DFT results

Zr₃Mn₂Ga₆(010) in Pmmn, #59 by r2SCAN => specific surface energy 1.60 J/m2
Ba₂CaP₂ in P2₁/c, #14 by r2SCAN+rVV10 => crystallographic density Dx 3.78 g/cm^3, energy relative to the most stable decomposition products 0 meV/atom, energy of cohesion 4.06 eV per atom
Mg₅Au₄Ge in P4/mmm, #123 by r2SCAN => crystallographic density Dx 9.17 g/cm^3, energy relative to the most stable decomposition products 46 meV/atom, energy of cohesion 3.11 eV per atom, density of states at the Fermi level 0.26 per eV per atom
Fe₃Rh in P6̄m2, #187 by PBEsol+DMFT at 600 K with a fixed double counting, paramagnetic => DMFT-calculated electronic gap of the paramagnet 0.0 eV, DMFT quasiparticle mass enhancement m*/mb 3.48, DMFT Sommerfeld coefficient Cel/T per formula unit 52.3 mJ/(mol K²), largest DMFT instantaneous local moment m_inst along the spin quantisation axis 2.45 μ_B, largest PM-state long-lived site magnetic moment along one axis calculated with DMFT 1.80 μ_B
Ca₆Zn₂N in Fm3̄m, #225 by r2SCAN => cell volume per atom 27.2 Å³/atom
Nd₂Fe₁₇N₃ in R3̄m, #166 by r2SCAN => E_form -0.24 eV per atom
PrTiN2 in Pmmn, (010) surface by r2SCAN => specific surface energy 1.49 J/m2
WFe₂(101) in I4/mmm, #139 by r2SCAN => specific surface energy 3.17 J/m2